DFT results

Sr2Rh2Cd (space group No. 71)
functional: r2SCAN meta-GGA
zz component of the Cd electric-field-gradient tensor in its principal axis system: 16.8 ×10²¹ V/m²
asymmetry parameter η of the Cd EFG tensor: 0.58

LaAgGa2 (space group No. 63)
functional: r2SCAN meta-GGA
zz component of the La electric-field-gradient tensor in its principal axis system: -1.61 ×10²¹ V/m²
asymmetry parameter η of the La EFG tensor: 0.23
La quadrupolar coupling constant C_Q (absolute value): 8.00 MHz
highest nuclear quadrupole resonance frequency of lanthanum: 1.71 MHz
zz component of the Ag electric-field-gradient tensor in its principal axis system: 1.65 ×10²¹ V/m²
asymmetry parameter η of the Ag EFG tensor: 0.71

Sc3Hf2Zr (space group P21/m)
functional: r2SCAN meta-GGA
zz component of the Zr electric-field-gradient tensor in its principal axis system: 5.23 ×10²¹ V/m²
asymmetry parameter η of the Zr EFG tensor: 0.85
Zr quadrupolar coupling constant C_Q (absolute value): 22.2 MHz
highest nuclear quadrupole resonance frequency of zirconium: 6.03 MHz

Y2Ni3Cu4 (space group No. 69)
functional: r2SCAN meta-GGA
zz component of the Y electric-field-gradient tensor in its principal axis system: 4.63 ×10²¹ V/m²
asymmetry parameter η of the Y EFG tensor: 0.20
zz component of the Cu electric-field-gradient tensor in its principal axis system: -2.99 ×10²¹ V/m²
asymmetry parameter η of the Cu EFG tensor: 0.04
Cu quadrupolar coupling constant C_Q (absolute value): 15.9 MHz
highest nuclear quadrupole resonance frequency of copper: 7.94 MHz

gallium bismuthide (space group No. 69)
functional: r2SCAN+rVV10
zz component of the Ga electric-field-gradient tensor in its principal axis system: 1.27 ×10²¹ V/m²
asymmetry parameter η of the Ga EFG tensor: 0.45
Ga quadrupolar coupling constant C_Q (absolute value): 5.26 MHz
highest nuclear quadrupole resonance frequency of gallium: 2.72 MHz
zz component of the Bi electric-field-gradient tensor in its principal axis system: -9.68 ×10²¹ V/m²
asymmetry parameter η of the Bi EFG tensor: 0.12

Mg3Ag3Zn2Ga (space group No. 189)
functional: r2SCAN meta-GGA
zz component of the Mg electric-field-gradient tensor in its principal axis system: -0.41 ×10²¹ V/m²
asymmetry parameter η of the Mg EFG tensor: 0.28
Mg quadrupolar coupling constant C_Q (absolute value): 1.99 MHz
highest nuclear quadrupole resonance frequency of magnesium: 0.587 MHz
zz component of the Ag electric-field-gradient tensor in its principal axis system: -3.21 ×10²¹ V/m²
asymmetry parameter η of the Ag EFG tensor: 0.74

Sr2MnNbO6 (space group No. 12)
functional: r2SCAN+U
zz component of the Sr electric-field-gradient tensor in its principal axis system: -4.09 ×10²¹ V/m²
asymmetry parameter η of the Sr EFG tensor: 0.36
Sr quadrupolar coupling constant C_Q (absolute value): 30.2 MHz
highest nuclear quadrupole resonance frequency of strontium: 4.98 MHz
zz component of the Mn electric-field-gradient tensor in its principal axis system: -3.93 ×10²¹ V/m²
asymmetry parameter η of the Mn EFG tensor: 0.05

Mg3Bi (space group I4/mmm)
functional: r2SCAN meta-GGA
zz component of the Bi electric-field-gradient tensor in its principal axis system: 23.9 ×10²¹ V/m²
asymmetry parameter η of the Bi EFG tensor: 0.00
Bi quadrupolar coupling constant C_Q (absolute value): 244 MHz
highest nuclear quadrupole resonance frequency of bismuth: 40.6 MHz

strontium selenate (space group No. 63)
functional: r2SCAN meta-GGA
zz component of the Sr electric-field-gradient tensor in its principal axis system: 2.54 ×10²¹ V/m²
asymmetry parameter η of the Sr EFG tensor: 0.79
Sr quadrupolar coupling constant C_Q (absolute value): 18.7 MHz
highest nuclear quadrupole resonance frequency of strontium: 2.96 MHz
zz component of the Se electric-field-gradient tensor in its principal axis system: 0.68 ×10²¹ V/m²
asymmetry parameter η of the Se EFG tensor: 0.76

Yb2S3 (space group Ia-3)
functional: r2SCAN+rVV10
zz component of the S electric-field-gradient tensor in its principal axis system: -1.49 ×10²¹ V/m²
asymmetry parameter η of the S EFG tensor: 0.32
S quadrupolar coupling constant C_Q (absolute value): 2.50 MHz
highest nuclear quadrupole resonance frequency of sulfur: 1.27 MHz

ScTi (space group No. 57)
functional: r2SCAN meta-GGA
zz component of the Sc electric-field-gradient tensor in its principal axis system: -2.10 ×10²¹ V/m²
asymmetry parameter η of the Sc EFG tensor: 0.40
Sc quadrupolar coupling constant C_Q (absolute value): 11.2 MHz
highest nuclear quadrupole resonance frequency of scandium: 2.35 MHz
zz component of the Ti electric-field-gradient tensor in its principal axis system: 3.22 ×10²¹ V/m²
asymmetry parameter η of the Ti EFG tensor: 0.31

Y2MnTe4 (space group Fd-3m)
functional: r2SCAN+rVV10
zz component of the Te electric-field-gradient tensor in its principal axis system: 11.6 ×10²¹ V/m²
asymmetry parameter η of the Te EFG tensor: 0.00

Na2PO2N (space group No. 36)
functional: r2SCAN meta-GGA
zz component of the O electric-field-gradient tensor in its principal axis system: 8.70 ×10²¹ V/m²
asymmetry parameter η of the O EFG tensor: 0.09
O quadrupolar coupling constant C_Q (absolute value): 5.39 MHz
highest nuclear quadrupole resonance frequency of oxygen: 1.61 MHz
zz component of the N electric-field-gradient tensor in its principal axis system: 6.00 ×10²¹ V/m²
asymmetry parameter η of the N EFG tensor: 0.38

Bi2(SeO4)(TeO3)2 (space group No. 15)
functional: r2SCAN meta-GGA
zz component of the Se electric-field-gradient tensor in its principal axis system: -1.85 ×10²¹ V/m²
asymmetry parameter η of the Se EFG tensor: 0.16

Ra2NCl (space group No. 166)
functional: r2SCAN+rVV10
zz component of the Cl electric-field-gradient tensor in its principal axis system: 1.26 ×10²¹ V/m²
asymmetry parameter η of the Cl EFG tensor: 0.00
Cl quadrupolar coupling constant C_Q (absolute value): 2.49 MHz
highest nuclear quadrupole resonance frequency of chlorine: 1.24 MHz

HgH (space group Fddd)
functional: r2SCAN+rVV10
zz component of the H electric-field-gradient tensor in its principal axis system: 3.20 ×10²¹ V/m²
asymmetry parameter η of the H EFG tensor: 0.00
H quadrupolar coupling constant C_Q (absolute value): 0.221 MHz
highest nuclear quadrupole resonance frequency of hydrogen: 0.166 MHz

tetragonal nickel rhodite
functional: r2SCAN+U
zz component of the Ni electric-field-gradient tensor in its principal axis system: -5.91 ×10²¹ V/m²
asymmetry parameter η of the Ni EFG tensor: 0.25
Ni quadrupolar coupling constant C_Q (absolute value): 23.1 MHz
highest nuclear quadrupole resonance frequency of nickel: 11.7 MHz
zz component of the Rh electric-field-gradient tensor in its principal axis system: -2.88 ×10²¹ V/m²
asymmetry parameter η of the Rh EFG tensor: 0.42

FeSiP3O11 (space group No. 167)
functional: r2SCAN+U
zz component of the Fe electric-field-gradient tensor in its principal axis system: -0.68 ×10²¹ V/m²
asymmetry parameter η of the Fe EFG tensor: 0.00
zz component of the Si electric-field-gradient tensor in its principal axis system: 0.031 ×10²¹ V/m²
asymmetry parameter η of the Si EFG tensor: 0.00
zz component of the P electric-field-gradient tensor in its principal axis system: -5.46 ×10²¹ V/m²
asymmetry parameter η of the P EFG tensor: 0.94

CsAgCu2Br4 (space group I222)
functional: r2SCAN+rVV10
zz component of the Cs electric-field-gradient tensor in its principal axis system: 4.15 ×10²¹ V/m²
asymmetry parameter η of the Cs EFG tensor: 0.17
Cs quadrupolar coupling constant C_Q (absolute value): 0.344 MHz
highest nuclear quadrupole resonance frequency of cesium: 0.074 MHz
zz component of the Ag electric-field-gradient tensor in its principal axis system: -1.78 ×10²¹ V/m²
asymmetry parameter η of the Ag EFG tensor: 0.36

C11H15NO3 (space group No. 2)
functional: r2SCAN+rVV10
zz component of the N electric-field-gradient tensor in its principal axis system: -3.83 ×10²¹ V/m²
asymmetry parameter η of the N EFG tensor: 0.65
N quadrupolar coupling constant C_Q (absolute value): 1.89 MHz
highest nuclear quadrupole resonance frequency of nitrogen: 1.72 MHz

WO(PO4) (space group No. 19)
functional: r2SCAN+U
zz component of the W electric-field-gradient tensor in its principal axis system: -5.44 ×10²¹ V/m²
asymmetry parameter η of the W EFG tensor: 0.59
zz component of the P electric-field-gradient tensor in its principal axis system: 1.10 ×10²¹ V/m²
asymmetry parameter η of the P EFG tensor: 0.51

InSbS3 (space group No. 12)
functional: r2SCAN+rVV10
zz component of the In electric-field-gradient tensor in its principal axis system: -10.5 ×10²¹ V/m²
asymmetry parameter η of the In EFG tensor: 0.34
In quadrupolar coupling constant C_Q (absolute value): 197 MHz
highest nuclear quadrupole resonance frequency of indium: 32.5 MHz
zz component of the Sb electric-field-gradient tensor in its principal axis system: -11.9 ×10²¹ V/m²
asymmetry parameter η of the Sb EFG tensor: 0.06

D019 Mn3Ga
functional: r2SCAN meta-GGA
zz component of the Mn electric-field-gradient tensor in its principal axis system: -1.47 ×10²¹ V/m²
asymmetry parameter η of the Mn EFG tensor: 0.31
Mn quadrupolar coupling constant C_Q (absolute value): 11.8 MHz
highest nuclear quadrupole resonance frequency of manganese: 3.46 MHz
zz component of the Ga electric-field-gradient tensor in its principal axis system: -0.90 ×10²¹ V/m²
asymmetry parameter η of the Ga EFG tensor: 0.81

CaAu2GaAl (space group No. 129)
functional: r2SCAN meta-GGA
zz component of the Ca electric-field-gradient tensor in its principal axis system: 1.05 ×10²¹ V/m²
asymmetry parameter η of the Ca EFG tensor: 0.00
Ca quadrupolar coupling constant C_Q (absolute value): 1.03 MHz
highest nuclear quadrupole resonance frequency of calcium: 0.221 MHz
zz component of the Ga electric-field-gradient tensor in its principal axis system: -3.00 ×10²¹ V/m²
asymmetry parameter η of the Ga EFG tensor: 0.00

ZrSnO3 (space group No. 148)
functional: r2SCAN+rVV10
zz component of the Zr electric-field-gradient tensor in its principal axis system: 6.13 ×10²¹ V/m²
asymmetry parameter η of the Zr EFG tensor: 0.00
Zr quadrupolar coupling constant C_Q (absolute value): 26.1 MHz
highest nuclear quadrupole resonance frequency of zirconium: 7.83 MHz
zz component of the Sn electric-field-gradient tensor in its principal axis system: -18.3 ×10²¹ V/m²
asymmetry parameter η of the Sn EFG tensor: 0.00

NaHg2GaF8 (space group P2/m)
functional: r2SCAN meta-GGA
zz component of the Na electric-field-gradient tensor in its principal axis system: -1.91 ×10²¹ V/m²
asymmetry parameter η of the Na EFG tensor: 0.83
Na quadrupolar coupling constant C_Q (absolute value): 4.81 MHz
highest nuclear quadrupole resonance frequency of sodium: 2.67 MHz
zz component of the Ga electric-field-gradient tensor in its principal axis system: 3.60 ×10²¹ V/m²
asymmetry parameter η of the Ga EFG tensor: 0.66

Li2AgPaSe4 (space group No. 10)
functional: r2SCAN meta-GGA
zz component of the Ag electric-field-gradient tensor in its principal axis system: 1.39 ×10²¹ V/m²
asymmetry parameter η of the Ag EFG tensor: 0.88

C20H20CoN6O10 (space group P-1)
functional: r2SCAN+rVV10
zz component of the Co electric-field-gradient tensor in its principal axis system: 11.1 ×10²¹ V/m²
asymmetry parameter η of the Co EFG tensor: 0.86
Co quadrupolar coupling constant C_Q (absolute value): 112 MHz
highest nuclear quadrupole resonance frequency of cobalt: 22.2 MHz

TiP2O7 (space group P21/c)
functional: r2SCAN meta-GGA
zz component of the Ti electric-field-gradient tensor in its principal axis system: -0.89 ×10²¹ V/m²
asymmetry parameter η of the Ti EFG tensor: 0.92
Ti quadrupolar coupling constant C_Q (absolute value): 5.29 MHz
highest nuclear quadrupole resonance frequency of titanium: 1.03 MHz

SrLaPt2Ge4 (space group Amm2)
functional: r2SCAN meta-GGA
zz component of the Sr electric-field-gradient tensor in its principal axis system: 2.05 ×10²¹ V/m²
asymmetry parameter η of the Sr EFG tensor: 0.21
Sr quadrupolar coupling constant C_Q (absolute value): 15.2 MHz
highest nuclear quadrupole resonance frequency of strontium: 2.52 MHz
zz component of the La electric-field-gradient tensor in its principal axis system: 3.85 ×10²¹ V/m²
asymmetry parameter η of the La EFG tensor: 0.60

Mn3GeS7 (space group P1)
functional: r2SCAN+rVV10
zz component of the Ge electric-field-gradient tensor in its principal axis system: 2.02 ×10²¹ V/m²
asymmetry parameter η of the Ge EFG tensor: 0.98
Ge quadrupolar coupling constant C_Q (absolute value): 9.56 MHz
highest nuclear quadrupole resonance frequency of germanium: 1.46 MHz

V2MnNiIr2Al2 (space group No. 115)
functional: r2SCAN meta-GGA
zz component of the Al electric-field-gradient tensor in its principal axis system: -0.70 ×10²¹ V/m²
asymmetry parameter η of the Al EFG tensor: 0.00
Al quadrupolar coupling constant C_Q (absolute value): 2.49 MHz
highest nuclear quadrupole resonance frequency of aluminum: 0.747 MHz